DFT results

formula; case; method; remark; result
the reaction SiH2SiH2* → 2 SiH2* on Si-terminated PtSi(011) (axes b < a < c); -; harmonic transition-state theory on rev-vdW-DF2; this method missed its lab check on barriers; "log₁₀ of the forward rate constant kf (s⁻¹) at 200 °C 1.4; log₁₀ of the forward rate constant kf (s⁻¹) at 300 °C 3.3; log₁₀ of the forward rate constant kf (s⁻¹) at 400 °C 4.6; log10 kb (s⁻¹ per site, unit coverages) at 300 °C 7.5"
reaction dmpd* + O* → CH3C(CH)CHC(CH2)CH3* + OH* on Ru(10-15); dmpd: 2,4-dimethylpentadienyl; harmonic transition-state theory on r2SCAN+rVV10//rev-vdW-DF2; the same calculation in rev-vdW-DF2 missed its lab check on barriers; "log10 of the forward rate constant in s⁻¹ at 200 °C, per site at unit coverages -6.8; log10 of the forward rate constant in s⁻¹ at 300 °C, per site at unit coverages -3.3; log10 of the forward rate constant in s⁻¹ at 400 °C, per site at unit coverages -0.7; log10 kb (s⁻¹ per site, unit coverages) at 300 °C 1.9"
SiHCl3(a) → SiCl3(a) + H(a) on CoSi(100)-Co/Si; -; harmonic transition-state theory on rev-vdW-DF2; "this method missed its lab check on barriers; a pose with a barely broken bond is lower; it probably has a faster way to split; an earlier saddle may be higher; further bonds break past the saddle"; "log₁₀ of the forward rate constant kf (s⁻¹) at 200 °C 13.0; log₁₀ of the forward rate constant kf (s⁻¹) at 300 °C 13.1; log₁₀ of the forward rate constant kf (s⁻¹) at 400 °C 13.0"
surface reaction CH2OH_ads → CH2_ads + OH_ads over Rh(211); -; harmonic transition-state theory on optB88-vdW//rev-vdW-DF2; the same calculation in rev-vdW-DF2 missed its lab check on barriers; "log₁₀ of the forward rate constant kf (s⁻¹) at 200 °C 6.3; log₁₀ of the forward rate constant kf (s⁻¹) at 300 °C 7.6; log₁₀ of the forward rate constant kf (s⁻¹) at 400 °C 8.6; log10 kb (s⁻¹ per site, unit coverages) at 300 °C 0.9"
reaction MoH(EtCp)2* → MoH(EtCp)* + (EtCp)* on Mo(110); -; harmonic transition-state theory on rev-vdW-DF2; this method missed its lab check on barriers; "log₁₀ of the forward rate constant kf (s⁻¹) at 200 °C 9.6; log₁₀ of the forward rate constant kf (s⁻¹) at 300 °C 10.2; log₁₀ of the forward rate constant kf (s⁻¹) at 400 °C 10.7; log10 kb (s⁻¹ per site, unit coverages) at 300 °C 7.3"
reaction Al(CH3CH(CH2)CH3)(CH3CH(CH3)O)* → Al(CH3CH(CH3)O)* + CH3CH(CH2)CH3* on Al-terminated γ-TiAl(110); -; harmonic transition-state theory on RPBE//rev-vdW-DF2; -; "log₁₀ of the forward rate constant kf (s⁻¹) at 200 °C 3.6; log₁₀ of the forward rate constant kf (s⁻¹) at 300 °C 5.2; log₁₀ of the forward rate constant kf (s⁻¹) at 400 °C 6.3; log10 kb (s⁻¹ per site, unit coverages) at 300 °C 8.9"
reaction Al(CH3CH(CH2)CH3)2(Me-amd)* → Al(CH3CH(CH2)CH3)(Me-amd)* + CH3CH(CH2)CH3* on Al-terminated θ-CuAl2(001); Me-amd: N,N'-dimethylacetamidinate; harmonic transition-state theory on r2SCAN+rVV10//rev-vdW-DF2; the same calculation in rev-vdW-DF2 missed its lab check on barriers; "log₁₀ of the forward rate constant kf (s⁻¹) at 200 °C 4.6; log₁₀ of the forward rate constant kf (s⁻¹) at 300 °C 5.9; log₁₀ of the forward rate constant kf (s⁻¹) at 400 °C 6.8; log10 kb (s⁻¹ per site, unit coverages) at 300 °C 2.8; reactive sticking coefficient at 300 °C (log10) 0.0"
reaction BC* → B* + C* on Ru/Si-terminated CsCl-type RuSi(110); -; harmonic transition-state theory on optB88-vdW//rev-vdW-DF2; "the same calculation in rev-vdW-DF2 missed its lab check on barriers; the surface itself rearranges"; "log₁₀ of the forward rate constant kf (s⁻¹) at 200 °C -1.2; log₁₀ of the forward rate constant kf (s⁻¹) at 300 °C 1.3; log₁₀ of the forward rate constant kf (s⁻¹) at 400 °C 3.1"
dissociation of adsorbed NH2 into adsorbed NH and H on Pt(111); -; harmonic transition-state theory on RPBE//rev-vdW-DF2; -; "log₁₀ of the forward rate constant kf (s⁻¹) at 200 °C 1.2; log₁₀ of the forward rate constant kf (s⁻¹) at 300 °C 3.4; log₁₀ of the forward rate constant kf (s⁻¹) at 400 °C 4.9; log10 kb (s⁻¹ per site, unit coverages) at 300 °C 2.2"
reaction Co(acac)* → Co* + acac* on Si-terminated CoSi2(111); acac: acetylacetonate; harmonic transition-state theory on optB88-vdW//rev-vdW-DF2; "the same calculation in rev-vdW-DF2 missed its lab check on barriers; the barrier may be too low, as DFT didn't follow the whole path"; "log₁₀ of the forward rate constant kf (s⁻¹) at 200 °C 8.8; log₁₀ of the forward rate constant kf (s⁻¹) at 300 °C 9.7; log₁₀ of the forward rate constant kf (s⁻¹) at 400 °C 10.4; log10 kb (s⁻¹ per site, unit coverages) at 300 °C 7.3"
dissociation of SiHI* into SiI* and H* on the Si-terminated TiSi(210) surface (lattice parameters b < c < a); -; harmonic transition-state theory on r2SCAN+rVV10//rev-vdW-DF2; the same calculation in rev-vdW-DF2 missed its lab check on barriers; "log₁₀ of the forward rate constant kf (s⁻¹) at 200 °C 8.7; log₁₀ of the forward rate constant kf (s⁻¹) at 300 °C 9.6; log₁₀ of the forward rate constant kf (s⁻¹) at 400 °C 10.2; log10 kb (s⁻¹ per site, unit coverages) at 300 °C 11.8"
migration of one CH3CH(CH2)CH3 group from surface-bound Al(CH3CH(CH2)CH3)3Br to surface-bound TiBr3 to produce Al(CH3CH(CH2)CH3)2Br* and Ti(CH3CH(CH2)CH3)Br3* on the Al-terminated Al3Ti(110) slab; -; harmonic transition-state theory on rev-vdW-DF2; "this method missed its lab check on barriers; the program warned about an electronic state"; "log10 of the forward rate constant in s⁻¹ at 200 °C, per site at unit coverages 5.1; log10 of the forward rate constant in s⁻¹ at 300 °C, per site at unit coverages 6.3; log10 of the forward rate constant in s⁻¹ at 400 °C, per site at unit coverages 7.2"
Co(C2H5)Cl(a) → Co(C2H4)Cl(a) + H(a) on CoAl(110)-Al/Co; -; harmonic transition-state theory on r2SCAN+rVV10//rev-vdW-DF2; "the same calculation in rev-vdW-DF2 missed its lab check on barriers; the energy of spin polarization is rev-vdW-DF2's; the program warned about an electronic state; may be too high, as its change with spin is borrowed; the barrier may be too low, as DFT didn't follow the whole path; the slab's lower magnetic state isn't used"; "log₁₀ of the forward rate constant kf (s⁻¹) at 200 °C 10.7; log₁₀ of the forward rate constant kf (s⁻¹) at 300 °C 10.8; log₁₀ of the forward rate constant kf (s⁻¹) at 400 °C 10.9; log10 kb (s⁻¹ per site, unit coverages) at 300 °C 2.5"
Ti(NH3)I(a) → Ti(NH2)I(a) + H(a) on TiN(100)-N/Ti; -; harmonic transition-state theory on optB88-vdW//rev-vdW-DF2; the same calculation in rev-vdW-DF2 missed its lab check on barriers; "log₁₀ of the forward rate constant kf (s⁻¹) at 200 °C 8.2; log₁₀ of the forward rate constant kf (s⁻¹) at 300 °C 8.8; log₁₀ of the forward rate constant kf (s⁻¹) at 400 °C 9.2; log10 kb (s⁻¹ per site, unit coverages) at 300 °C 0.7"
conversion of adsorbed CH2CNCH and adsorbed oxygen into adsorbed CHCNCH and adsorbed OH on Ir(111); -; harmonic transition-state theory on rev-vdW-DF2; this method missed its lab check on barriers; "log10 of the forward rate constant in s⁻¹ at 200 °C, per site at unit coverages 1.9; log10 of the forward rate constant in s⁻¹ at 300 °C, per site at unit coverages 3.8; log10 of the forward rate constant in s⁻¹ at 400 °C, per site at unit coverages 5.2; log10 kb (s⁻¹ per site, unit coverages) at 300 °C 4.0"
elementary step MoOBr3* + * → MoBr3* + O* on tetragonal MoSi2(112) with Si termination; -; harmonic transition-state theory on r2SCAN+rVV10//rev-vdW-DF2; "the same calculation in rev-vdW-DF2 missed its lab check on barriers; the saddle has no imaginary mode on a rigid slab; the saddle is mainly another motion than the bond's breaking; further bonds break past the saddle"; "log₁₀ of the forward rate constant kf (s⁻¹) at 200 °C 10.7; log₁₀ of the forward rate constant kf (s⁻¹) at 300 °C 11.0; log₁₀ of the forward rate constant kf (s⁻¹) at 400 °C 11.2; log10 kb (s⁻¹ per site, unit coverages) at 300 °C 4.5"
reaction SiH2SiH2* → 2 SiH2* on Si-terminated C49-TiSi2(021) (axes a < c < b); -; harmonic transition-state theory on RPBE//rev-vdW-DF2; "the saddle has no imaginary mode on a rigid slab; an earlier saddle may be higher"; "log₁₀ of the forward rate constant kf (s⁻¹) at 200 °C 4.9; log₁₀ of the forward rate constant kf (s⁻¹) at 300 °C 6.3; log₁₀ of the forward rate constant kf (s⁻¹) at 400 °C 7.3; log10 kb (s⁻¹ per site, unit coverages) at 300 °C 10.7"
dissociation of adsorbed SiFCH3 into adsorbed SiCH3 and F on W(110); -; harmonic transition-state theory on RPBE//rev-vdW-DF2; -; "log₁₀ of the forward rate constant kf (s⁻¹) at 200 °C 12.1; log₁₀ of the forward rate constant kf (s⁻¹) at 300 °C 12.2; log₁₀ of the forward rate constant kf (s⁻¹) at 400 °C 12.2; log10 kb (s⁻¹ per site, unit coverages) at 300 °C 7.4"
AlCl3F(a) → AlCl2F(a) + Cl(a) on IrAl(110)-Al/Ir; -; harmonic transition-state theory on RPBE//rev-vdW-DF2; -; "log₁₀ of the forward rate constant kf (s⁻¹) at 200 °C 5.5; log₁₀ of the forward rate constant kf (s⁻¹) at 300 °C 6.8; log₁₀ of the forward rate constant kf (s⁻¹) at 400 °C 7.7; log10 kb (s⁻¹ per site, unit coverages) at 300 °C 3.0"
reaction Ta(N(CH3)2)5* + H* → Ta(N(CH3)2)4* + HN(CH3)2* on Al-terminated Al3Ta(110); -; harmonic transition-state theory on r2SCAN+rVV10//rev-vdW-DF2; "the same calculation in rev-vdW-DF2 missed its lab check on barriers; the saddle is only one stage's, and another may be higher; a lower minimum lies just before the saddle; DFT didn't follow the whole path"; "log10 of the forward rate constant in s⁻¹ at 200 °C, per site at unit coverages 3.6; log10 of the forward rate constant in s⁻¹ at 300 °C, per site at unit coverages 5.1; log10 of the forward rate constant in s⁻¹ at 400 °C, per site at unit coverages 6.2"
the reaction SiC* → C* + Si* on Si-terminated tetragonal WSi2(112); -; harmonic transition-state theory on rev-vdW-DF2; "this method missed its lab check on barriers; the surface itself rearranges"; "log₁₀ of the forward rate constant kf (s⁻¹) at 200 °C 1.6; log₁₀ of the forward rate constant kf (s⁻¹) at 300 °C 3.5; log₁₀ of the forward rate constant kf (s⁻¹) at 400 °C 4.9; log10 kb (s⁻¹ per site, unit coverages) at 300 °C 9.6"
surface reaction CHCC_ads → CH_ads + C2_ads over Ni(111); -; harmonic transition-state theory on rev-vdW-DF2; this method missed its lab check on barriers; "log₁₀ of the forward rate constant kf (s⁻¹) at 200 °C 1.2; log₁₀ of the forward rate constant kf (s⁻¹) at 300 °C 3.3; log₁₀ of the forward rate constant kf (s⁻¹) at 400 °C 4.7; log10 kb (s⁻¹ per site, unit coverages) at 300 °C 5.0"
elementary step NH2* + O* → NH* + OH* on Al/Ni-terminated NiAl(110); -; harmonic transition-state theory on optB88-vdW//rev-vdW-DF2; "the same calculation in rev-vdW-DF2 missed its lab check on barriers; a lower minimum lies just before the saddle"; "log10 of the forward rate constant in s⁻¹ at 200 °C, per site at unit coverages 2.3; log10 of the forward rate constant in s⁻¹ at 300 °C, per site at unit coverages 4.1; log10 of the forward rate constant in s⁻¹ at 400 °C, per site at unit coverages 5.5"
dissociation of adsorbed H2O into OH* and H* on Si-terminated NbSi2(10-12); -; harmonic transition-state theory on optB88-vdW//rev-vdW-DF2; "the same calculation in rev-vdW-DF2 missed its lab check on barriers; a lower path, on which other bonds change too, may exist"; "log₁₀ of the forward rate constant kf (s⁻¹) at 200 °C 6.6; log₁₀ of the forward rate constant kf (s⁻¹) at 300 °C 7.5; log₁₀ of the forward rate constant kf (s⁻¹) at 400 °C 8.1; log10 kb (s⁻¹ per site, unit coverages) at 300 °C -2.9; reactive sticking coefficient at 300 °C (log10) -3.8"